We ran rev-vdW-DF2 on a (100)-oriented surface of Ir₃CuZn₄ in No. 139 (10.5 Å film) and found that its work function is 5.3 eV. When a (001)-oriented surface of SrRhAs in No. 198 (9.7 Å film) is calculated with r2SCAN+SOC, the work function is 3.4 eV.